Calculated properties

* Mg5Zr4 [I4/mmm], +2% isotropic strain within the (110) plane: HSE06 hybrid DFT mean atomic volume 23.2 Å³/atom
* Zr2PtIr3Si4 [P-4m2]: HISS+SOC D(E) averaged from about 0.2 eV below to about 0.2 eV above EF 0.248 states/eV per atom
* CdHg4Te5 [I-4]: DFT-LDA shear modulus (VRH average) 16.41 GPa, Hill-averaged Young's modulus 44.87 GPa, elastic modulus C11 73.83 GPa, elastic modulus C12 44.80 GPa, elastic modulus C13 49.95 GPa, elastic modulus C33 68.28 GPa; vs measured: Hg0.8Cd0.2Te (alloy, F-43m): Young's modulus 48.1 GPa (single crystal, (111) face, Bridgman-grown)
* TaNb3As2Sb2 [Cm]: r2SCAN meta-GGA formation energy from the elements -0.45 eV atom⁻¹